compound  symmetry  system  theory  remark  lattice contribution to the thermal conductivity along a within one grain of size 100 nm [W/(m K)]  lattice thermal conductivity along the b axis within a single 100 nm grain [W/(m K)]  intragrain lattice thermal conductivity along c for a grain size of 100 nm [W/(m K)]
AgCu2PSe4  I-42m, tetragonal  T = 300 K  DFT (r2SCAN)  -  0.66  0.66  0.46
CuBe2GaSe4  I-42m, tetragonal  T = 300 K  DFT (r2SCAN)  -  7.8  7.8  5.3
NiMnTeS  R3m  at 300 K  r2SCAN+rVV10  metallic, and in good metals electrons carry most of the heat; the lattice part leaves out scattering by electrons, so may be too high  3.1  3.1  0.72
Sr2NiSbO6  I4/m, tetragonal  T = 600 K  r2SCAN+U  -  1.8  1.8  1.7
ZnCrRhO4  Imma  at 600 K  r2SCAN+U  -  10  12  9.5
ordered Ba0.5Ca0.5F  R-3m, rhombohedral  T = 300 K  DFT (r2SCAN)  metallic, and in good metals electrons carry most of the heat; the lattice part leaves out scattering by electrons, so may be too high  3.0  3.0  2.7
BiMg2IrO8  Cmmm  at 600 K  DFT (r2SCAN)  -  3.6  2.8  6.1
Ca2MgRuO6  P21/c, monoclinic  T = 300 K  DFT (r2SCAN)  -  3.7  3.7  4.2